Computed values

IrO2 (iridium oxide) (space group P42/mnm), interstitial P atom (P_i), stablest site, P surrounded by 3 O atoms, host Ir shifted off lattice sites by DFT (r2SCAN) → shortest P-O distance 1.55 Å, distance of P from the nearest ideal Ir site (a vacated one) 0.80 Å
gaseous SO2Br, name: bromodioxosulfur by binary-encounter-Bethe (BEB) theory on G0W0 levels//ωB97X-D3(BJ) (remark: not checked against measurements) → electron-impact ionization rate coefficient (Maxwellian electrons, kT = 2 eV) 1.4e-16 m³/s, electron-impact ionization rate coefficient (Maxwellian electrons, kT = 3 eV) 1.4e-15 m³/s, electron-impact ionization rate coefficient (Maxwellian electrons, kT = 5 eV) 1e-14 m³/s, electron-impact ionization rate coefficient (Maxwellian electrons, kT = 10 eV) 6e-14 m³/s
monoclinic hafnium oxide (space group P21/c), Sn–Ti defect pair (Sn_Hf–Ti_Hf), charge -1, spin 1/2, about C1 symmetry, nucleus: O with 1 Hf at 2.01 Å, 1 Sn at 2.02 Å and 1 Ti at 2.06 Å, 2.06 Å from the atom with the most spin by hybrid DFT (HSE06) → isotropic ¹⁷O hyperfine coupling a 2.91 MHz, axial ¹⁷O hyperfine coupling b (A∥ = a + 2b) -0.63 MHz, quadrupole coupling eQVzz/h of ¹⁷O -3.05 MHz, field-gradient asymmetry η 0.50, net spin on the atom (in its Voronoi cell) 0.002 electrons, net p spin on the atom (in its PAW sphere) -0.008 electrons
otherwise clean Si(001)-2×1, band of the Si-Br stretch of Br bonded to Si (mixed with the motion of the slab's own bonds; one mode per cell) at the reacting site before the step Br* + H* → HBr(g) (at the two atoms of one dimer (Si-Br and Si-H)), 2.4 nm² cell by r2SCAN+rVV10 (remark: not checked against measurements) → infrared intensity (per cell, field normal to the surface) 16 km/mol
Al (aluminum) (space group Fm-3m), randomly distributed substitutional W on Al sites, 12.0 defects per 100 lattice sites by r2SCAN on PBEsol geometries → rough share of the projected density of states at the Fermi level (on Al) 38 %, rough share of the projected density of states at the Fermi level (on W) 62 %
α-quartz SiO2(0001) (9.7 geminal silanols nm⁻²), band of the antisymmetric Si-O stretch of O bonded to two Si (one mode per cell) at the reacting site after the step O-H* + SiMe3(NMe2) → O-SiMe3* + HNMe2, simulation cell of 1.4 nm² by rev-vdW-DF2 (remark: such values missed their lab check in r2SCAN+rVV10; the product may have lower forms) → harmonic wavenumber 980 cm-1
pristine Ru(0001), band of the antisymmetric C-H stretch of CH3 bonded to three Ru (one mode per cell) at the reacting site after the step AlMe2(OiPr) → AlMe(OiPr)* + Me*, simulation cell of 1.0 nm² by rev-vdW-DF2 (remark: not checked against measurements; the product may have lower forms) → infrared intensity (per cell, field normal to the surface) 0.0 km/mol
reaction Al(EtCp)I2* → Al(EtCp)I* + I* on Al/Ir-terminated IrAl(110) by optB88-vdW//rev-vdW-DF2 (remark: the same calculation in rev-vdW-DF2 missed its lab check; DFT didn't follow the whole path) → energy of the transition state relative to the gas-phase reactant -3.40 eV
excess boron atom in a-W2N, in one cell, at the highest saddle of the easiest endless path, with nearby atoms W 2.05, W 2.12, W 2.14, W 2.17, W 2.21 Å away by DFT (r2SCAN) (remark: a learned potential made the glass; no mode is imaginary here, as the unstable one also moves the host) → vibrational frequency of B in the fixed host (lowest of three modes) 398 cm⁻¹, vibrational frequency of B in the fixed host (middle of three modes) 648 cm⁻¹, vibrational frequency of B in the fixed host (highest of three modes) 773 cm⁻¹
aqueous Si-O bond breaking by two HF etchant molecules in the Si(CH3)2(OH)-OSiH3 cluster model of low-k carbon-doped oxide, 3 more waters included explicitly, 1 mol dm⁻³ etchant with its components already associated, proceeds associatively by LC-ωPBE-D3(BJ)/SMD//B3LYP-D4 (remark: this method missed its lab check) → Gibbs energy of the reactant complex relative to the separated reactants (25 °C) 24.6 kJ/mol, Gibbs energy of the first transition state relative to the separated reactants (Si-F forms and 4 H transfers, 25 °C) 76.7 kJ/mol, Gibbs energy of the intermediate relative to the separated reactants (adduct, 25 °C) 53.0 kJ/mol, Gibbs energy of the second transition state relative to the separated reactants (Si-O breaks and 2 H transfers, 25 °C) 78.5 kJ/mol, Gibbs energy of the product complex relative to the separated reactants (25 °C) 18.6 kJ/mol
gaseous CoH(cod), name: (1,5-cyclooctadiene)hydridocobalt by G0W0@ωB97X-D3(BJ)//ωB97X-D3(BJ) (remark: not checked against measurements; a ground state's spin is unsure) → binding energy of occupied level 19 (counted from the highest, with levels of like energy grouped) 13.1 eV, binding energy of occupied level 20 (counted from the highest, with levels of like energy grouped) 13.5 eV, binding energy of occupied level 21 (counted from the highest, with levels of like energy grouped) 14.4 eV, binding energy of occupied level 22 (counted from the highest, with levels of like energy grouped) 14.8 eV, binding energy of occupied level 23 (counted from the highest, with levels of like energy grouped) 15.3 eV, binding energy of occupied level 24 (counted from the highest, with levels of like energy grouped) 15.9 eV
fluorite calcium fluoride, interstitial Cr atom (Cr_i) by DD-RSH-CAM → distance from the Cr atom to its nearest neighbour, Ca (charge -4) 2.66 Å
initially unpassivated rhodium (100) surface with hydrogen adsorbed to an areal density of 27.9 atoms/nm², cell area 1.15 nm² by r2SCAN+rVV10 (remark: from a provisional projection; its electronic state is in doubt; r2SCAN+rVV10's magnetism here may be an artefact) → mean H-Rh ICOHP (added H bonded to 2 Rh) -2.07 eV, mean H-Rh bond order ICOBI (added H bonded to 2 Rh) 0.32
4H-silicon carbide (space group P63mc), Au replacing Si (Au_Si), 4H polytype, charge +1, spin 1, on the hexagonal site of Si, about Cs symmetry, nucleus: C with 3 Si at 1.87 to 1.90 Å and 1 Au at 2.09 Å, 3.45 Å from the atom with the most spin, mean of 2 alike by r2SCAN on HSE06 geometries (remark: the ground state is unsure) → net spin on the atom (in its Voronoi cell) 0.159 electrons
rutile titanium dioxide, Tc replacing Ti (Tc_Ti), spin magnetic moments of 3 and 4 μB in charge states -2 and -3, respectively by HISS (remark: a lower electronic state was found; the carrier changes its orbital on the way; depends on the cell's size; such barriers missed their lab check, and real ones can be far lower) → Marcus capture barrier (electron capture at charge -2) 0.01 eV
monoclinic ZrO2 (space group P21/c), Sc on Zr's site next to interstitial H, charge +1, spin 1/2, about C1 symmetry, nucleus: Sc with 7 O at 2.11 to 2.27 Å and 1 H at 2.28 Å, part of the defect, 2.27 Å from the atom with the most spin by hybrid DFT (HSE06) (remark: not checked against measurements; a lower, rearranged state exists) → quadrupole coupling eQVzz/h of ⁴⁵Sc 9.80 MHz, field-gradient asymmetry η 0.63